First-principles data

HSE06 gives F on O's site next to Hf on Al's site in α-Al2O3 (R-3c) (in its lowest form at each charge) (remark: not checked against measurements) a relaxation volume in charge state 0 of 18.2 Å^3, a rate of change of formation energy with (001) in-plane biaxial tensile strain at charge 0 of -537 meV/%, a lowest slope of formation energy vs. tensile strain among defect orientations, uniaxial stress along [100], charge 0 of -198 meV/% and a strain sensitivity of the defect formation energy under [100] uniaxial tensile stress, signed maximum over orientations (q = 0) of -171 meV/%.

DD-r²SCAN gives C_i-Mg_Si in 4H-SiC (P6_3mc) (ground-state structure at each charge state q) (remark: not checked against measurements) a relaxation volume in charge state 0 of 17.4 Å^3, a rate of change of formation energy with (001) in-plane biaxial tensile strain at charge 0 of -463 meV/%, a lowest slope of formation energy vs. tensile strain among defect orientations, uniaxial stress along [100], charge 0 of -291 meV/% and a strain sensitivity of the defect formation energy under [100] uniaxial tensile stress, signed maximum over orientations (q = 0) of -120 meV/%.

HSE06 gives La on Hf's site next to interstitial H in HfO2 (Pca21) (in its lowest form at each charge) (remark: not checked against measurements) a relaxation volume at charge -2, Fermi level at the top of the valence band of 16.1 Å^3, a relaxation volume ΔV_rel of the -2 charge state, Fermi energy at the conduction band edge of 13.3 Å^3, a ∂E^f/∂ε_biax, (001) plane, tensile ε > 0, q = -2, E_F = VBM of -222 meV/% and a dE_f/dε (uniaxial stress ∥ [100], tensile ε > 0, q = -2, E_F = E_VBM) of -38 meV/%.